{"formula": "intermetallic Nb10FeCo", "sg": "I4/mmm, No. 139", "xc": "DFT (PBEsol)", "compression modulus [GPa]": 190}
{"formula": "SrGe2", "sg": "I41/amd", "xc": "DFT (PBEsol)", "compression modulus [GPa]": 48}